First-principles data

Calculations on the Rh_In defect in bixbyite diindium trioxide (charge +2, spin 1, on the In site with 6 O at a mean 2.18 Å, about Ci symmetry, nucleus: In with 6 O at 2.10 to 2.27 Å, 3.87 Å from the atom with the most spin, mean of 2 alike) with HSE06 hybrid DFT (remark: the isotropic part lacks core polarization) yield an isotropic ¹¹⁵In hyperfine coupling a of -21.6 MHz and an axial ¹¹⁵In hyperfine coupling b (A∥ = a + 2b) of 1.11 MHz.